With LAK on r²SCAN geometries, we obtain for Si3Ge (P-4m2) containing 1.5×10²¹ Tl atoms/cm³ in place of 12.5% of the Ge atoms (ordered-alloy model without spin-orbit coupling, periodic arrangement of neutral dopant atoms, undoped bulk r2SCAN cell dimensions) (remark: not checked against measurements) a number of free holes per dopant of 1.
With DFT (r2SCAN), we obtain for zinc-doped InAlP2 (P-4m2) containing 3.4×10²⁰ cm⁻³ of substitutional Zn_In (3.12% of that sublattice) (ordered-alloy model without spin-orbit coupling, periodic arrangement of neutral dopant atoms, undoped bulk r2SCAN cell dimensions) (remark: not checked against measurements) a number of free holes per dopant of 1.